DFT results

We ran GGA-PBEsol on a (001) film of Sr2AuC (about 10 Å thick, with As for the outermost Au) and found that its mean distance to the nearest neighbour is 2.471 Å, its height between the outermost atoms is 8.445 Å and its distance from a replaced site to the nearest atom of the rest of the film is 2.539 Å. We ran GGA-PBEsol on the (110) surface of ordered Sc0.8In0.2N (I4/mmm) (6.8 Å film) and found that its mean distance to the nearest neighbour is 2.194 Å, its distance between the film's outermost nuclei is 4.630 Å and its shortest distance between two atoms is 2.163 Å. When the (110) surface of bronze-phase titanium(IV) oxide (10.7 Å film) is calculated with GGA-PBEsol, the mean distance to the nearest neighbour is 1.829 Å, the distance between the film's outermost nuclei is 9.805 Å and the shortest distance between two atoms is 1.759 Å. When the (11-20) surface of Ba2PtAuAs2 (P-6m2) (8.9 Å film) is calculated with GGA-PBE, the mean distance to the nearest neighbour is 2.742 Å, the distance between the film's outermost nuclei is 7.077 Å and the shortest distance between two atoms is 2.433 Å. We ran GGA-PBEsol on a (110)-cut slab of intermetallic AlCu (about 8 Å thick, with Ir for the outermost Al) and found that its mean distance to the nearest neighbour is 2.509 Å, its height between the outermost atoms is 6.069 Å and its distance from a replaced site to the nearest atom of the rest of the film is 2.520 Å. When the (11-20) surface of HfNbCN (R3m) (6.4 Å film) is calculated with GGA-PBE, the mean distance to the nearest neighbour is 2.119 Å, the distance between the film's outermost nuclei is 4.790 Å and the shortest distance between two atoms is 2.076 Å. When a nanosheet of ordered WS1.5Se0.5 (P21/m) (1 layer) is calculated with PBE+D3(BJ), the mean distance to the nearest neighbour is 2.429 Å, the height between the outermost atoms is 3.311 Å, the lattice constant a is 3.189 Å and the lattice constant b is 5.517 Å. When the (010) surface of TiGeSi (P21/c) (4.9 Å film) is calculated with GGA-PBEsol, the mean distance to the nearest neighbour is 2.478 Å, the distance between the film's outermost nuclei is 3.520 Å and the shortest distance between two atoms is 2.432 Å. When the (111) surface of vacancy-ordered double perovskite rubidium hexachloropalladate(IV) (22.7 Å film) is calculated with GGA-PBEsol, the mean distance to the nearest neighbour is 2.568 Å, the distance between the film's outermost nuclei is 19.81 Å and the shortest distance between two atoms is 2.316 Å. When the (11-20) surface of lead tin telluride (PbSnTe3) (R3m) (4.3 Å film) is calculated with GGA-PBE, the mean distance to the nearest neighbour is 2.918 Å, the distance between the film's outermost nuclei is 2.843 Å and the shortest distance between two atoms is 2.902 Å. We ran GGA-PBEsol on the (100) surface of cerium platinum silicide (CePt2Si2) (P4/nmm) (6.3 Å film) and found that its mean distance to the nearest neighbour is 2.532 Å, its distance between the film's outermost nuclei is 4.443 Å and its shortest distance between two atoms is 2.353 Å. When the (11-20) surface of ZrSiC2 (P3m1) (5.0 Å film) is calculated with GGA-PBEsol, the mean distance to the nearest neighbour is 1.946 Å, the distance between the film's outermost nuclei is 3.705 Å and the shortest distance between two atoms is 1.792 Å. When the (010) surface of α-V2O5 (Pmmn) (17.5 Å film) is calculated with GGA-PBEsol, the mean distance to the nearest neighbour is 1.692 Å, the distance between the film's outermost nuclei is 15.89 Å and the shortest distance between two atoms is 1.583 Å. We ran DFT-LDA on a (100) film of TaW (about 11 Å thick, with Nb for the outermost Ta) and found that its mean distance to the nearest neighbour is 2.676 Å, its height between the outermost atoms is 9.483 Å and its distance from a replaced site to the nearest atom of the rest of the film is 2.699 Å. We ran r2SCAN+D3(BJ) on a nanosheet of hexagonal gallium monosulfide (4 layers) and found that its mean distance to the nearest neighbour is 2.326 Å, its height between the outermost atoms is 27.93 Å and its mean spacing of the layers is 7.784 Å. When the (110) surface of chalcopyrite lithium selenoindate (I-42d) (4.2 Å film) is calculated with GGA-PBEsol, the mean distance to the nearest neighbour is 2.568 Å, the distance between the film's outermost nuclei is 2.503 Å and the shortest distance between two atoms is 2.538 Å.